Computed values

Ti4N3 in I4/mmm, #139, at 2.5 GPa / DFT (r2SCAN) / R(589 nm): 56.26 % / index of refraction at 589 nm: 2.559 / optical extinction coefficient at a wavelength of 589 nm: 3.277 / index of refraction at 193 nm: 2.031 / optical extinction coefficient at a wavelength of 193 nm: 1.718
Ba2IrRuIn4 in Amm2, #38 / PET-OMat-S (machine-learned potential) / enthalpy of formation: -0.25 eV per atom
Ga6P2NSb3 in P3m1, #156 / DFT (r2SCAN) / theoretical density: 5.198 g/cm^3 / mean distance to the closest neighbouring atom: 2.363 Å / a: 3.989 Å / c-axis length: 19.93 Å / mean N-site bond distance (CN = 4): 2.241 Å
Sr2Cu6Sn in C2/m, #12 / PET-OMat-S (machine-learned potential) / shear modulus (VRH average): 23.60 GPa / VRH-averaged elastic modulus E: 62.56 GPa / VRH Poisson's ratio: 0.325 / longitudinal wave speed cL in a polycrystal: 3.733 km/s / S-wave velocity of the polycrystalline material: 1.900 km/s / Debye characteristic temperature from elastic data: 237.3 K